First-principles data

gas-phase ion-pair formation e⁻ + Ni(CO)3(thf) → Ni(CO)3⁻ + THF⁺ + e⁻, thf: tetrahydrofuran by B2GP-PLYP-D3(BJ)//ωB97X-D3(BJ) (remark: not checked against measurements; spin-contaminated) → thermochemical reaction threshold ΔE(0 K) 9.22 eV
gas-phase dissociative ionization e⁻ + ZnMe(vinyl) → ZnMe + C2H3⁺ + 2 e⁻ by CCSD(T)//ωB97X-D3(BJ) (remark: not checked against measurements) → thermochemical reaction threshold ΔE(0 K) 12.22 eV
gas-phase dissociative ionization e⁻ + SiCpH2 → SiH2 + Cp⁺ + 2 e⁻ by B2GP-PLYP-D3(BJ)//ωB97X-D3(BJ) (remark: not checked against measurements) → thermochemical reaction threshold ΔE(0 K) 10.31 eV
fragmentation of gaseous Ta(NH2)3 into Ta(NH2)2 and NH2⁻ upon electron capture by B2GP-PLYP-D3(BJ)//ωB97X-D3(BJ) (remark: not checked against measurements) → thermochemical reaction threshold ΔE(0 K) 3.68 eV
the gas-phase ion-pair formation e⁻ + VH2 → VH⁺ + H⁻ + e⁻ by PBE0-D3(BJ)//ωB97X-D3(BJ) (remark: not checked against measurements) → thermochemical reaction threshold ΔE(0 K) 8.86 eV
the gas-phase dissociative electron attachment e⁻ + Ti(O)H2 → TiH2 + O⁻ by B2GP-PLYP-D3(BJ)//ωB97X-D3(BJ) (remark: not checked against measurements) → thermochemical reaction threshold ΔE(0 K) 5.84 eV
electron-attachment-induced AsH3 loss from gas-phase TaCl5(AsH3) giving TaCl5⁻ by PBE0-D3(BJ)//ωB97X-D3(BJ) (remark: not checked against measurements) → thermochemical reaction threshold ΔE(0 K) -1.97 eV
dissociative attachment of a free electron to InFBr2 (gas phase, products InFBr⁻ and Br) by ωB97M-V//ωB97X-D3(BJ) (remark: not checked against measurements) → thermochemical reaction threshold ΔE(0 K) -0.16 eV
the gas-phase ion-pair formation e⁻ + 1-C6H12 → CH3CH2CH2CHCHCH2⁺ + H⁻ + e⁻, parent molecule: 1-hexene by ωB97M-V//ωB97X-D3(BJ) (remark: not checked against measurements) → thermochemical reaction threshold ΔE(0 K) 9.99 eV
gas-phase dissociative electron attachment e⁻ + Zr(SiH3)(OMe)3 → Zr(OMe)3⁻ + SiH3 by PBE0-D3(BJ)//ωB97X-D3(BJ) (remark: not checked against measurements) → thermochemical reaction threshold ΔE(0 K) 2.40 eV
gas-phase ion-pair formation e⁻ + GaHEt2 → GaHEt⁺ + C2H5⁻ + e⁻ by B2GP-PLYP-D3(BJ)//ωB97X-D3(BJ) (remark: not checked against measurements) → thermochemical reaction threshold ΔE(0 K) 9.57 eV
gas-phase dissociative ionization e⁻ + AlMe(O2CH) → AlMe + O2CH⁺ (rearranged) + 2 e⁻ by ωB97M-V//ωB97X-D3(BJ) (remark: not checked against measurements) → thermochemical reaction threshold ΔE(0 K) 11.54 eV
gas-phase dissociative electron attachment e⁻ + SnH2(tBu) → SnH2 + tBu⁻ by r²SCAN-D4//ωB97X-D3(BJ) (remark: not checked against measurements) → thermochemical reaction threshold ΔE(0 K) 1.48 eV
reaction CBr2I(g) + e⁻ → CBr2(g) + I⁻(g) by r²SCAN-D4//ωB97X-D3(BJ) (remark: not checked against measurements) → thermochemical reaction threshold ΔE(0 K) -1.15 eV
gas-phase dissociative electron attachment e⁻ + RuMe(CO)2 → Ru(CO)2 + CH3⁻ by r²SCAN-D4//ωB97X-D3(BJ) (remark: not checked against measurements) → thermochemical reaction threshold ΔE(0 K) 2.27 eV
gas-phase dissociative ionization e⁻ + SnMe3(dmp) → SnMe2(dmp) + CH3⁺ + 2 e⁻, dmp: 3-dimethylaminopropyl by r²SCAN-D4//ωB97X-D3(BJ) (remark: not checked against measurements) → thermochemical reaction threshold ΔE(0 K) 12.75 eV
reaction CaH2(g) + e⁻ → CaH(g) + H⁻(g) by PBE0-D3(BJ)//ωB97X-D3(BJ) (remark: not checked against measurements) → thermochemical reaction threshold ΔE(0 K) 1.78 eV
the gas-phase dissociative electron attachment e⁻ + InMe3(NHMe2) → InMe2(NHMe2) + CH3⁻ by B2GP-PLYP-D3(BJ)//ωB97X-D3(BJ) (remark: not checked against measurements) → thermochemical reaction threshold ΔE(0 K) 2.84 eV
gas-phase electron-impact dissociative ionization e + CF3CF=CH2 → CF3CCH2⁺ + F + 2e, parent molecule: 2,3,3,3-tetrafluoropropene by r²SCAN-D4//ωB97X-D3(BJ) → thermochemical reaction threshold ΔE(0 K) 14.44 eV
gas-phase electron–FeS2 collision process yielding the FeS⁺ fragment ion, a neutral S atom and 2 free electrons by ωB97M-V//ωB97X-D3(BJ) (remark: not checked against measurements; unsure, as CCSD(T) disagrees; a ground state's spin is unsure; spin-contaminated) → thermochemical reaction threshold ΔE(0 K) 11.10 eV
gas-phase electron-impact dissociative ionization e + Al(OH)2 → Al(OH)⁺ + OH + 2e by B2GP-PLYP-D3(BJ)//ωB97X-D3(BJ) (remark: not checked against measurements) → thermochemical reaction threshold ΔE(0 K) 12.25 eV
dissociative attachment of a free electron to RuOBr4 (gas phase, products RuOBr3⁻ and Br) by CCSD(T)//ωB97X-D3(BJ) (remark: not checked against measurements; some of this molecule's thresholds have a large triples correction) → thermochemical reaction threshold ΔE(0 K) -2.66 eV
dissociative attachment (e + AuI → Au + I⁻, gas phase) by r²SCAN-D4//ωB97X-D3(BJ) (remark: not checked against measurements) → thermochemical reaction threshold ΔE(0 K) -0.56 eV
electron-attachment-induced CO loss from gas-phase MoH(CO)3 giving MoH(CO)2⁻ by CCSD(T)//ωB97X-D3(BJ) (remark: not checked against measurements; a ground state's spin is unsure) → thermochemical reaction threshold ΔE(0 K) -0.31 eV